Calculated properties

Task: estimate the optB88-vdW result for SrAl5Ga in P4mm.
Answer: N(E) within ~0.4 eV of EF 0.306 states/eV per atom

Q: What does LAK give for Ga replacing Si (next to 3 Co and 6 Nb) in Co3Nb3GeSi2 in No. 174 (doped with 16.7% gallium)?
A: The N(E) within ~0.4 eV of EF is 0.617 states/eV per atom, the DOS spin polarization near EF is -4.85 %, the net spin magnetic moment per cell is 14.77 μ_B and the highest spin magnetic moment among all atomic sites is 1.429 μ_B.

Q: What does r2SCAN+rVV10 give for A15 Nb3Te?
A: The N(E) within ~0.4 eV of EF is 0.474 states/eV per atom.

Task: estimate the r2SCAN result for a neutral vacant Ti site (site 2 of 3) in Pt4Ti3ZrSi4 in No. 6 (24-site supercell).
Answer: N(E) within ~0.4 eV of EF 0.502 states/eV per atom

Task: estimate the r2SCAN result for Ni replacing Sc in NaCl-type ScS (1 of 16 replaced).
Answer: N(E) within ~0.4 eV of EF 0.499 states/eV per atom

Task: estimate the HSE03 result for 6R-TaS2 in No. 160.
Answer: N(E) within ~0.4 eV of EF 0.455 states/eV per atom

Q: What does HSE06 give for Pb substituting for In (site 2 of 2) in CaIn2SnTe4 in P2/m (1 in 8)?
A: The N(E) within ~0.4 eV of EF is 0.342 states/eV per atom.

Q: What does LDA give for a neutral vacant Al site in Al4NiCo2Ru in No. 123 (32-site supercell) (remark: doubtful: the average over energy may be far from the value at the Fermi level itself, and can even change the other way)?
A: The N(E) within ~0.4 eV of EF is 0.583 states/eV per atom.

Q: What does PBEsol give for AgCuLi2O4 in No. 25?
A: The N(E) within ~0.4 eV of EF is 0.416 states/eV per atom and the maximum phonon frequency at Γ (simulation cell) is 630.8 cm^-1.

Task: estimate the r2SCAN+SOC result for Ge replacing C (site 2 of 4) in Al4Nb7TiC4 in No. 156 (doped with 6.25% germanium).
Answer: N(E) within ~0.4 eV of EF 0.352 states/eV per atom

Task: estimate the EV93 result for CoMn2Si in No. 47 (remark: doubtful).
Answer: N(E) within ~0.4 eV of EF 0.579 states/eV per atom, DOS spin polarization near EF 81.44 % and highest spin magnetic moment among all atomic sites 2.869 μ_B

Task: estimate the r2SCAN result for Si substituting for Ge in CoNi5Ge2 in Pbam (1 in 8).
Answer: N(E) within ~0.4 eV of EF 0.539 states/eV per atom, DOS spin polarization near EF -29.44 %, net spin magnetic moment per cell 6.802 μ_B and highest spin magnetic moment among all atomic sites 1.191 μ_B

Q: What does PBEsol give for Hg replacing Au in NiAuSb in No. 216 (1 of 8 replaced)?
A: The N(E) within ~0.4 eV of EF is 0.540 states/eV per atom.

Q: What does HSE06 give for Ti replacing Zr in Mo3Zr3N4 in No. 155 (1 of 12 replaced)?
A: The N(E) within ~0.4 eV of EF is 0.373 states/eV per atom.

Q: What does TM give for Bi5Ca8S in No. 82?
A: The N(E) within ~0.4 eV of EF is 0.422 states/eV per atom.

Task: estimate the WC result for TlPd3H in No. 221.
Answer: N(E) within ~0.4 eV of EF 0.163 states/eV per atom

Task: estimate the HSE06 result for Lu4B3C4 in No. 10 (remark: doubtful: the cells may differ in a second way, such as a distortion that only some of them made, so their differences needn't come from the stated change).
Answer: N(E) within ~0.4 eV of EF 0.136 states/eV per atom

Task: estimate the MS0 result for Sn substituting for Pd in B2 MnPd in Pm-3m (1 in 16) (remark: not the ground state).
Answer: N(E) within ~0.4 eV of EF 0.433 states/eV per atom, DOS spin polarization near EF -25.42 %, net spin magnetic moment per cell 73.04 μ_B and highest spin magnetic moment among all atomic sites 4.185 μ_B

Q: What does HSE03 give for a neutral Pd-on-Ag antisite in AgPd3La2P4 in No. 115 (40-site supercell)?
A: The N(E) within ~0.4 eV of EF is 0.273 states/eV per atom.

Q: What does MGGAC give for W replacing Zr in Zr2Si in No. 140 (1 of 16 replaced)?
A: The N(E) within ~0.4 eV of EF is 0.435 states/eV per atom.

Task: estimate the r2SCAN+D3(BJ)-ATM result for a neutral vacant As site (3-fold site) in As3Se2 in No. 166 (35-site supercell).
Answer: N(E) within ~0.4 eV of EF 0.354 states/eV per atom

Task: estimate the PBEsol result for purple plague (Al2Au).
Answer: N(E) within ~0.4 eV of EF 0.296 states/eV per atom

Q: What does PBEsol give for Pt replacing Ni in NiFe3 in No. 223 (doped with 12.5% platinum)?
A: The N(E) within ~0.4 eV of EF is 1.049 states/eV per atom, the DOS spin polarization near EF is -39.55 %, the net spin magnetic moment per cell is 65.43 μ_B and the highest spin magnetic moment among all atomic sites is 2.494 μ_B.

Task: estimate the LDA result for Zr3Re8Al in P3m1.
Answer: N(E) within ~0.4 eV of EF 0.771 states/eV per atom